Simulation summary

Formula, Space group, Case, Method, DFT-RPBE adsorption energy E_ads of O [eV]
zeta-Ta4C3, R-3m, (10-17) surface, RPBE, -2.47